Simulation summary

formula	symmetry	functional	result
La2AsSe	R-3m	r2SCAN+rVV10	bare Drude plasma energy 4.33 eV; lowest plasmon energy 1.46 eV; extent of the optically clear region above the plasmon energy 0.53 eV; solar absorptance of an opaque sample 59 %; luminous transmittance T_lum for a 10 nm thin film 66 %; width of the photon-energy range with hyperbolic dispersion 0.00 eV
tetragonal ScFe3Rh4	P4/mmm	r²SCAN	bare Drude plasma energy 3.80 eV; smallest principal Drude plasma energy ħω_p 3.30 eV; solar absorptance of an opaque sample 42 %; luminous transmittance T_lum for a 10 nm thin film 13 %; width of the photon-energy range with hyperbolic dispersion 0.00 eV; mean imaginary dielectric constant ε₂ due to interband transitions at wavelengths of 800 to 2500 nm 27
Pd2Cu2P	Ccc2	r²SCAN	bare Drude plasma energy 3.30 eV; smallest principal Drude plasma energy ħω_p 2.31 eV; lowest plasmon energy 16.83 eV; solar absorptance of an opaque sample 48 %; luminous transmittance T_lum for a 10 nm thin film 25 %; width of the photon-energy range with hyperbolic dispersion 0.00 eV
monoclinic Zn5Ga2Al4	C2/m	r²SCAN	bare Drude plasma energy 6.60 eV; smallest principal Drude plasma energy ħω_p 5.61 eV; lowest plasmon energy 13.69 eV; plasmonic quality factor −ε_1/ε_2 at 633 nm 1.2; solar absorptance of an opaque sample 17 %; luminous transmittance T_lum for a 10 nm thin film 10 %